Calculated properties

- Ti₃SiGe₄ (P4̄3m, #215), on the lattice of Sn3SiGe4: PBE mean NN distance 2.585 Å, mean distance between the titanium site and the 4 closest atoms 2.649 Å
- InGa₆AlN₈ (P4̄2m, #111), +2.4% biaxial strain in the (001) plane, other dimensions held: PBE mean NN distance 1.994 Å, minimum first-shell coordination distance d_min of N 1.939 Å, longest N–X distance (X = first-shell neighbor) 2.166 Å
- ScSbSeTe₂, two-dimensional (2D) nanosheet, +1% biaxial strain in its plane: r2SCAN mean NN distance 2.871 Å, vertical distance between the top and bottom atoms 6.884 Å, minimum first-shell coordination distance d_min of Sb 2.804 Å, longest Sb–X distance (X = first-shell neighbor) 2.804 Å
- HfTiN₂ (P4/mmm, #123), +1.6% uniaxial strain along [110], other dimensions held: PBEsol mean NN distance 2.183 Å, minimum first-shell coordination distance d_min of N 2.183 Å, longest N–X distance (X = first-shell neighbor) 2.223 Å
- NbN (niobium nitride) (P6₃/mmc, #194), on the lattice of MoN: PBEsol mean NN distance 2.157 Å, mean distance between the niobium site and the 6 closest atoms 2.157 Å
- SrAg₄AsSb (R3m, #160), -2.4% uniaxial strain along [0001], other dimensions held: PBEsol mean NN distance 2.771 Å, minimum first-shell coordination distance d_min of As 2.643 Å, longest As–X distance (X = first-shell neighbor) 2.707 Å
- Cd₃S₂Se (P3m1, #156), -3% biaxial strain in the (10-10) plane, other dimensions held: PBEsol mean NN distance 2.488 Å, minimum first-shell coordination distance d_min of S 2.469 Å, longest S–X distance (X = first-shell neighbor) 2.486 Å
- ZrHf3N4 (Cmmm), on the lattice of ZrTi3N4: PBE mean NN distance 2.161 Å, mean distance between the hafnium site and the 6 closest atoms 2.166 Å
- KCdAs (P4/nmm, #129), on the lattice of KMnAs: PBEsol mean NN distance 2.868 Å, mean distance between the cadmium site and the 4 closest atoms 2.718 Å
- AuCoAs₂ (P3̄m1, #164), +3% biaxial strain in the (10-10) plane, other dimensions held: PBE mean NN distance 2.526 Å, minimum first-shell coordination distance d_min of Co 2.454 Å, longest Co–X distance (X = first-shell neighbor) 2.743 Å
- Rb2TaNbO6 (P4/mmm), +1.8% shear strain between [110] and [001]: PBE mean NN distance 2.198 Å, minimum first-shell coordination distance d_min of Rb 2.853 Å, longest Rb–X distance (X = first-shell neighbor) 2.902 Å
- HgZnSe₂ (P2, #3), on the lattice of HgZnS2: PBEsol mean NN distance 2.427 Å, mean distance between the Se site and its first-shell neighbors 2.490 Å
- Zn₂NBr, two-dimensional (2D) nanosheet, +1% biaxial strain in its plane: PBE mean NN distance 2.114 Å, vertical distance between the top and bottom atoms 3.647 Å, minimum first-shell coordination distance d_min of Zn 1.905 Å, longest Zn–X distance (X = first-shell neighbor) 2.071 Å
- GeBi2Te4, sheet, +1.6% biaxial strain in its plane: PBEsol mean NN distance 3.015 Å, vertical distance between the top and bottom atoms 10.95 Å, minimum first-shell coordination distance d_min of Bi 3.040 Å, longest Bi–X distance (X = first-shell neighbor) 3.233 Å
- YCl₃ (yttrium chloride), two-dimensional (2D) nanosheet, on the lattice of InCl3: PBEsol mean NN distance 2.600 Å, vertical distance between the top and bottom atoms 3.042 Å, mean distance between the yttrium site and the 6 closest atoms 2.600 Å
- In₄GaP₂As₃ (R3m, #160), +1% biaxial strain in the (11-20) plane, other dimensions held: PBEsol mean NN distance 2.558 Å, minimum first-shell coordination distance d_min of P 2.512 Å, longest P–X distance (X = first-shell neighbor) 2.575 Å